optB88-vdW//rev-vdW-DF2 run on adlayer of cod on Al-terminated θ-CuAl2(001), 1.83 nm² cell, cod: 1,5-cyclooctadiene (remark: not checked against measurements; the surface itself rearranges; at best metastable in rev-vdW-DF2; a forced packing, past saturation) finished: adsorption energy per adsorbate averaged over the adlayer, 4.4 per square nanometre, negative if bound = 0.03 eV